Simulation summary

When RaPd2Cd2 (I4/mmm) is calculated with r²SCAN, the net magnetic moment is 0.0 μB per atom. We ran r2SCAN+rVV10 on Hf$_4$Al$_3$ (P6/mmm) and found that its formation energy is -0.4 eV per atom. We ran GGA-PBE on La$_3$Ga (Cmcm) and found that its volume is 32 Å³ per atom. We ran the learned potential PET-MAD, at its own relaxed structure and not DFT's on NaCaHI (P4/nmm) and found that its volume in a learned potential, at its own relaxed structure is 29.69 Å³ per atom, its formation energy in a learned potential, at its own relaxed structures is -0.942 eV per atom and its energy above rivals in a learned potential, at its own relaxed structures is 56 meV per atom. When Ba$_2$Mn$_2$OSe$_2$F$_2$ (I4/mmm) is calculated with r²SCAN, the mean electron effective mass is 1.05 electron masses. We ran r²SCAN on BaWO$_2$F$_4$ (Cm) (gap: HSE06, wavelength: 589, thickness: 500) and found that its calculated Kane energy of the transition across the least direct gap is 0.00 eV. We ran r²SCAN on Ca$_2$AuSb (Fm-3m) and found that its density is 6.30 g/cm³, its energy above competing phases is 24 meV/atom and its cohesive energy is 3.55 eV/atom. When sodium yttrium oxide (NaYO$_2$) (R-3m) is calculated with r²SCAN, the formation energy is -3.0 eV per atom. We ran r²SCAN on caesium tantalate (CsTaO$_3$) (R3m) and found that its electronic permittivity is 4.45, its lowest optical vibration at Γ is 146 cm⁻¹ and its highest vibration at Γ, with the longitudinal shift is 721 cm⁻¹. When Tl$_4$HgI$_4$Br$_2$ (P4/mnc) is calculated with r²SCAN, the density is 6.90 g/cm³, the energy above competing phases is 8 meV/atom and the cohesive energy is 2.23 eV/atom. We ran r2SCAN+U on Pb2FeVO6 (Pm) and found that its volume is 13 Å³ per atom. We ran HSE06 on Sb$_2$TeSe$_2$ (P-3m1) and found that its calculated band gap is 0.8 eV.